Computed values

compound & symmetry & case & functional & result \\
\hline
Na2PdO3 & C2/m, No. 12 & neutral Pd vacancy, supercell of 36 atoms & BLYP & net spin moment of the cell 4 μB; largest spin moment on one atom 0.499 μB \\
SrPdF6 & R-3m, No. 166 & - & HSE06 hybrid DFT & volume 13 Å³ per atom \\